Calculated properties

When CoTi5N6 (C2/m, #12) is calculated with r2SCAN meta-GGA, the ΔH_f is -1.61 eV/atom.
We ran r2SCAN meta-GGA on Sc5CoPt4 (P4/mmm) and found that its ΔH_f is -1.12 eV/atom.
When EuMn(CO3)2 (R-3, #148) is calculated with r2SCAN+U, the ΔH_f is -2.15 eV/atom.
When K3(B12H12)Br (R-3m, #166) is calculated with r2SCAN meta-GGA, the ΔH_f is -0.52 eV/atom.
When Th5GeSb4 (I4/m, #87) is calculated with r2SCAN+rVV10, the ΔH_f is -1.06 eV/atom.
When KAuTe3 (C2/c, #15) is calculated with r2SCAN+rVV10, the ΔH_f is -0.44 eV/atom.
When Ag2ClF (Cmce, #64) is calculated with r2SCAN meta-GGA, the ΔH_f is -0.86 eV/atom.
When K3PrDy2O6 (C2/m, #12) is calculated with r2SCAN meta-GGA, the ΔH_f is -2.94 eV/atom.
We ran r2SCAN meta-GGA on LaGeBO5 (P31, #144) and found that its ΔH_f is -2.78 eV/atom.
We ran r2SCAN meta-GGA on La3Ge5 (Fdd2) and found that its ΔH_f is -0.85 eV/atom.
We ran r2SCAN meta-GGA on Y2Zr3Rh2 (C2/m, #12) and found that its ΔH_f is -0.51 eV/atom.
We ran r2SCAN+rVV10 on KNaZrCl6 (P-31c, #163) and found that its ΔH_f is -2.23 eV/atom.
When NbNi14Al (P4/mmm, #123) is calculated with r2SCAN meta-GGA, the ΔH_f is -0.14 eV/atom.
We ran r2SCAN meta-GGA on cubic Laves phase YbFe2 (Fd-3m, #227) and found that its ΔH_f is 0.16 eV/atom.
When AlP2O6F (C2/c, #15) is calculated with r2SCAN meta-GGA, the ΔH_f is -2.64 eV/atom.
When Ca2Ir3Al9 (C2/c, #15) is calculated with r2SCAN meta-GGA, the ΔH_f is -0.80 eV/atom.